Within r²SCAN, hexagonal Mn5Si3 [P63/mcm] is found to have a magnetic moment of 1.75 μ_B/atom.
Pd4Sb [R-3m] was studied in r²SCAN, where its E_f equals -0.33 eV per atom.
Ba4IrO7 [C2] was studied in r²SCAN, where its atomic volume equals 17.1 Å^3/atom.
Within r²SCAN, nickel platinum boride (Ni12Pt12B) [Fmmm] is found to have a theoretical density of 15.61 g/cm^3, a formation energy with respect to competing phases of 32 meV/atom, a cohesive energy Ec of 5.33 eV per atom and a density of states at the Fermi level of 0.86 per eV per atom.
AgMn2InTe4 [I-42m] was studied in r²SCAN+rVV10, where its modulus of rigidity (G) equals 12 GPa and its Young's modulus equals 34 GPa.
Within a learned potential, on a structure that the potential relaxed and DFT didn't, LiLa2AsO6 [R-3] is found to have a volume after relaxation with a machine-learning interatomic potential instead of DFT of 11.13 Å^3/atom, an E_f (MLIP energy and geometry, not DFT-relaxed) of -2.977 eV per atom and a MLIP energy above competing phases (MLIP-relaxed structure, no DFT relaxation) of -20 meV/atom.
Within LDA, NiBi [Cmcm] is found to have an incompressibility of 114 GPa.
Na3Zr12C8O8 [R-3m] was studied in PBEsol, where its atomic volume equals 13.0 Å^3/atom.